Crystal	Symmetry	Case	Functional	Remark	Result
Rh deposition reaction Rh(CH2CHCH2)3 (g) + 51/2 O3 (g) → Rh (s) + 9 CO2 (g) + 51/2 O2 (g) + 15/2 H2O (g)	-	-	CCSD(T) with measured sublimation enthalpies	-	enthalpy of reaction at 298 K -96.26 eV
non-crystalline InGaZnO4	-	O atom (bonded to 1 In and 2 Zn; 3.43 Å from the defect) at interstitial H (charge +1; as a hydroxyl; nearest metals In at 2.5 Å, Ga at 2.5 Å, Zn at 2.5 Å, In at 2.5 Å and In at 3.0 Å)	r2SCAN	such values missed their lab check; a learned potential made the glass	¹⁷O C_Q 4.78 MHz; quadrupole asymmetry parameter η 0.33
process H2O2 + SiH(OH)(GeH3)2 → H2O + Si(OH)2(GeH3)2 in the aqueous phase	-	undissociated solutes at 1 mol L⁻¹ in pure water, no explicit solvent molecules	ωB97M-V/C-PCM//B3LYP-D4	checked against only a few measurements	Gibbs free energy change for the reaction at 25 °C -431.2 kJ/mol
Be-substituted m-phase ZrO2 (P21/c) with a Be cation fraction of 9.38% and a compensating O-vacancy fraction of 4.69%	-	cell and ions relaxed to zero stress, single Zr29Be3O61 SQS cell	r2SCAN+rVV10	not checked against measurements	minimum pseudocubic lattice parameter 5.137 Å; intermediate pseudocubic lattice constant 5.187 Å; pseudocubic long-axis length 5.313 Å
aqueous cleavage of the B-O bond of B(OH)2-OSi(OH)3 (a cluster model of borosilicate glass) by HF with acetic acid	-	associative reaction path, 1 M etchant as a preformed complex, 3 added explicit waters	PBE0-D3(BJ)/SMD//B3LYP-D4	this method missed its lab check	ΔG(TS4) vs. separated reactants (B–O cleavage, 25 °C) 34.8 kJ/mol; relative free energy of the product complex (PC) at 25 °C, with the sum of the isolated reactants set to zero 15.8 kJ/mol
the gas-phase ion-pair formation e⁻ + RhCl(CO)2 → RhCl(CO)⁻ + CO⁺ + e⁻	-	-	PBE0-D3(BJ)//ωB97X-D3(BJ)	not checked against measurements	thermodynamic threshold (T = 0 K) 13.23 eV
Cu (111), bare	-	methoxo(methyl)bis(methylcyclopentadienyl)hafnium adsorbed on a full inhibitor layer of acetylacetone (enol) (bound by Hacac → C5H7O2* + ½ H2; 2.7 per nm²), less one molecule per cell,, 10 Pa gas pressure, 1.48 nm² cell	transition-state theory on r2SCAN+rVV10	not checked against measurements; with estimated vibrations	lg θeq for molecular adsorption at 250 °C, with no reactions considered -4.2
aqueous equilibrium [Ru(H2O)6]³⁺ + P2O7⁴⁻ ⇌ [Ru(P2O7)(H2O)4]⁻ + 2 H2O	-	ligand, in any protonation state: pyrophosphate	ωB97M-V/SMD//B3LYP-D4 with no outer waters	this method missed its lab check; the method's mean absolute error on like measurements is 8.1 log units	log₁₀ K_bind (25 °C) 48.9; standard Gibbs energy of reaction (ΔrG°) at 25 °C -279.0 kJ/mol
HBr/anatase-TiO2(101) (coverage 5.2 nm⁻², clean starting surface)	-	1.16 nm² supercell	r2SCAN+rVV10	-	no. of broken back bonds (whole cell) 0.0
additional N atom in a-W2N	-	one structural model, energetically preferred site, distances to W: 2.02, 2.08, 2.09, 2.09 Å	r2SCAN	a learned potential made the glass	net Bader charge of the nitrogen atom -1.42 e; approximate partial volume of N 1.5 Å3; largest displacement of any host atom (here N) 1.36 Å
(10-14) NiCl2 surface	-	reaction Ni(tfac)2* → Ni vacancy + Ni(tfac)2(g) (tfac = trifluoroacetylacetonate) at a top Ni atom (originally bonded to 5 Cl), 1.44 nm² supercell	ωB97M-V//r2SCAN+rVV10	not checked against measurements; another spin state is close in energy	etch product desorption energy 2.70 eV
an O vacancy near the interface of amorphous HfO2 on amorphous In2O3	-	1.0 Å into the amorphous HfO2 from interface 1, total charge +1, reaction: H in the O vacancy → the vacancy + H on a nearby anion	r2SCAN + transition-state theory with a kT/h prefactor	one path at one site in one model; not checked against measurements	log10 of the ZPE-corrected forward rate constant in s⁻¹ at 125 °C -6.2; log10 of the ZPE-corrected forward rate constant in s⁻¹ at 400 °C 1.8; base-10 logarithm of the reverse rate constant (s⁻¹) including zero-point energy at 125 °C -4.0; base-10 logarithm of the reverse rate constant (s⁻¹) including zero-point energy at 400 °C 3.1
cubic Y2O3	Ia-3, cubic	W on the Y site, Wyckoff 8a site with 6 O neighbours, mean distance 2.28 Å, chemical potentials set to the elemental phases	rev-vdW-DF2 with HSE06 band edges	not checked against measurements	energy of defect formation with the Fermi level at the gap centre 5.00 eV; thermodynamically stable charge state at EF = E_VBM + Eg/2 2 e
β-Ga2O3	C2/m, monoclinic	Ni at an interstitial site	DD-RSH-CAM	a lower state may be missing; less sure for a partly filled d or f shell; a charge may not be stable; the carriers may be the host's own; the host's gap may be too wide; this method missed its lab check	(4+/3+) CTL above the VBM 0.91 eV; (4+/3+) CTL below the CBM 4.83 eV
wurtzite GaN	-	N-on-Ga antisite defect, defect charge 0, point group C3v	r2SCAN	the structure may be metastable in r2SCAN; further local modes may be missing; may depend on the cell's size and k-points	interatomic distance d_N–N from the defect N, averaged over 3 adjacent N atoms 1.551 Å; total spin magnetic moment 0 μB
amorphous SiO2 film surface with an areal OH density of 4.1/nm²	-	reaction O-H* + Ru(PhEt)(Et-chd) → O-Ru(PhEt)(Et-chd·H)* (Ru(PhEt)(Et-chd) = (1-ethyl-1,4-cyclohexadiene)(ethylbenzene)ruthenium) at a full inhibitor layer of acetic acid (bound by AcOH + OH* → C2H3O2* + H2O; 3.4 per nm²), less one molecule per cell,, 10 Pa gas pressure, 1.45 nm² cell	transition-state theory on HSE06-D3(BJ)//r2SCAN+rVV10	not checked against measurements; a spectator ligand has slipped on or left its metal; an unconfirmed saddle; crowded by its periodic images; one patch of a glass that a learned potential made; the slab has a lower form; with estimated vibrations	Ea(from adsorbed state, 250 °C) in the Arrhenius rate law 1.90 eV; log10 of the rate constant from the adsorbed state in s⁻¹ at 250 °C -5.3; lg(rf / s⁻¹) per site, reverse reaction excluded, T = 250 °C -12.8
adlayer of tmeda on Si-terminated NiSi2(111)	-	1.54 nm² cell, tmeda: tetramethylethylenediamine	optB88-vdW//rev-vdW-DF2	not checked against measurements; lies above a mixture of thinner and denser layers in rev-vdW-DF2	integral adsorption energy per adsorbate at 2.0 nm⁻² (negative if bound) -1.33 eV
bare W(110) vs. amorphous Si3N4 (4.3 nm⁻² NH2, 4.3 nm⁻² NH)	-	initial uptake of tricarbonyl(cycloheptatriene)molybdenum after the inhibitor 3-hexyne (100 Pa; a layer with a one-molecule gap in each cell wherever it stays), precursor partial pressure 10 Pa	transition-state theory on r2SCAN+rVV10 (no better than guessing on published processes)	this method missed its lab check on sticking probabilities; first steps on ideal surfaces, not a film's selectivity; one patch of a glass that a learned potential made; the slab has a lower form; this approach missed its lab check on selectivity; uptake on W(110) is rough	log10 of the W(110)/Si3N4 uptake rate ratio at 150 °C 11.2; log10 of the W(110)/Si3N4 uptake rate ratio at 250 °C 8.5; log10 of the W(110)/Si3N4 uptake rate ratio at 350 °C 6.7
gas-phase dissociative electron attachment e⁻ + c-Si6H12 → H11Si6⁻ (SMILES [SiH]1[SiH2][SiH2][SiH2][SiH2][SiH2]1) + H	-	parent molecule: cyclohexasilane	PBE0-D3(BJ)//ωB97X-D3(BJ)	not checked against measurements	thermodynamic threshold (T = 0 K) 1.09 eV
glassy LaAlO3	-	reaction La-O + NH3 → La-NH2 + H-O of one molecule with one La-O bond, at one 2.37 Å bond picked for a low product, with the attacked La bonded to 6 O, and the leaving O to 4 La at angles of 96°, 115° and 138° to the bond, with the molecule beside it, before it reacts	r2SCAN+rVV10	a learned potential made the glass; other bonds change too	r(La_attacked–O_leaving) 2.34 Å; internuclear distance r between the attacked lanthanum and the nitrogen of the attacking molecule 3.42 Å; interatomic distance between the reacting molecule's N and the migrating H 1.03 Å; separation between the departing oxygen and the hydrogen being transferred 3.94 Å
(111)-oriented TiN with O on every N site of the next growth layer and H attached to one of every three such O atoms	-	Hf atom (bonded to 4 Cl, and to O of the surface) of intact adsorbed HfCl4, adsorption density 1.08 nm⁻²	r2SCAN+rVV10	an idealized termination	length of the shortest hafnium–chlorine bond 2.36 Å; Hf-Cl bond length (max) 2.43 Å; Hf(adsorbate)-O(surface) bond distance 2.02 Å; height along the surface normal, measured from the adsorbate-free slab's topmost heavy atom 2.1 Å
SiH2I* dissociation to SiH2* and I* on C54-phase TiSi2(131) with mixed Si/Ti termination (indexed with a < b < c)	-	-	harmonic transition-state theory on optB88-vdW//rev-vdW-DF2	the same calculation in rev-vdW-DF2 missed its lab check on barriers; no saddle was found on the path	300 °C reverse rate constant per site at unit coverages, log10(k/s⁻¹) 7.1
gaseous SiH(OEt)2⁻	-	singlet, anion of: diethoxohydridosilicon	ωB97X-D3(BJ)	-	zero-point vibrational energy 4.046 eV
MoSi2	I4/mmm	Ti on Mo's site	PBEsol on r2SCAN geometries	not checked against measurements; may not be converged with the cell's size	heat of solution of titanium (references: bulk Ti and bulk Mo) 0.28 eV
out-diffusion of hydrogen at the (110) face of niobium	-	1.6 H nm⁻², initial state: lowest-energy site 2.15–4.3 Å deep, final state: lowest-energy site ≤ 2.15 Å deep	r2SCAN+rVV10 on rescaled rev-vdW-DF2 geometries	-	overall energy barrier without zero-point correction 0.34 eV
the gas-phase reaction Al(CH3CH(CH2)CH3)2I → AlH(CH3CH(CH2)CH3)I + CH3C(CH2)CH3	-	-	transition-state theory on PBE0-D3(BJ) with Lindemann falloff	the same calculation in ωB97M-V missed its lab check on main-group rates; the saddle lies below the separated products	log10 of the rate coefficient in s⁻¹ at 300 °C with N2 as bath gas at 100 Pa 3.4
an isolated pair of neutral Zn and Ta atoms	-	lowest electronic state found, relative to the separate atoms	scalar-relativistic MP2	not checked against measurements; lacks spin-orbit coupling, which matters here	E_int at R = 1 Å 156.1 eV; E_int at R = 1.1 Å 97.51 eV; E_int at R = 1.2 Å 61.78 eV; E_int at R = 1.3 Å 39.82 eV; E_int at R = 1.4 Å 26.15 eV; E_int at R = 1.5 Å 17.45 eV
SrCu2Sn2 intermetallic	C2/m, monoclinic	r2SCAN-optimized geometry with lattice parameters b < c < a	r2SCAN + Boltzmann transport with a constant relaxation time	this method missed its lab check on Hall coefficients for a constant mean free path	direction-averaged initial slope dρ_H/dB of the ordinary Hall resistivity at 295 K (negative if electron-like) 1.68 ×10⁻¹⁰ m³/C
amorphous HfO2 with 6.7 OH per nm²	-	C atom (bonded to H, O and C, and to O of the surface) of intact adsorbed butanal, coverage 0.84 per nm²	PBEsol ΔSCF on r2SCAN+rVV10 geometries	its lab check passed, but had no case like this; one small patch, and a learned potential made the glass; a bond of the surface opens	BE(C 1s) relative to E_vac of the surface prior to adsorption (single-line experimental calibration) 292.24 eV
one Bi atom on free-standing pristine monolayer 1H-MoSe2	-	-	HSE06+rVV10 on r2SCAN+rVV10 geometries	the same calculation in r2SCAN+rVV10 missed its lab check	Eb at the lowest-energy site, relative to the free atom (positive = bound) 0.39 eV; saddle-point energy for permeation relative to the free atom 4.74 eV
[1-100](11-24) symmetric tilt GB (tilt axis, then GB plane) in hcp Hf	-	-	r2SCAN	this method missed its lab check; may include another fault beside the boundary; a lower structure may exist; may depend on the cell's size; the boundary is a wide layer	interfacial energy of the grain boundary 0.623 J/m2; interface excess volume per area 0.14 Å
bare Ru(0001)	-	reaction Ru(tmm)(CO)3 → Ru(tmm)(CO)2* + CO* (Ru(tmm)(CO)3 = tricarbonyl(trimethylenemethane)ruthenium) at a full inhibitor layer of 1,2,4-triazole (bound by triazole → C2H3N3*; 3.8 per nm²), 1.57 nm² cell, gas at 10 Pa	transition-state theory on optB88-vdW//r2SCAN+rVV10	not checked against measurements; an unconfirmed saddle; the inhibitors move aside, over an unknown barrier; with estimated vibrations	Ea(from adsorbed state, 250 °C) in the Arrhenius rate law 0.93 eV; log10 of the rate constant from the adsorbed state in s⁻¹ at 250 °C 3.5; log10(k_rev/s⁻¹) at 250 °C 0.2; lg(rf / s⁻¹) per site, reverse reaction excluded, T = 250 °C -3.4